DFT results

Compound  Case  Functional  Remark  Result
H-terminated Si(110) (apart from the reaction site)  band of the Si-Cl stretch of Cl bonded to Si (mixed with the motion of the slab's own bonds; 2 modes per cell) at the reacting site after the step SiH2Cl2(g) → SiH2Cl* + Cl* (at two bonded surface atoms (bare Si and bare Si)), 1.3 nm² cell  r2SCAN+rVV10  the product may have lower forms  harmonic vibrational frequency (intensity-weighted average) 537 cm-1; vibrational wavenumber in the harmonic approximation with hydrogen exchanged for deuterium 530 cm-1
α-cristobalite SiO2(101) with 4.9 single silanols per nm²  band of the bend of OH bonded to Si (the highest in wavenumber of 3 such; one mode per cell) at the reacting site after the step O-H* + SiMe2(NMe2)2 → O-SiMe(NMe2)2* + CH4, 1.6 nm² cell  PBEsol  such values missed their lab check in r2SCAN+rVV10; the product may have lower forms  harmonic normal-mode frequency 1280 cm-1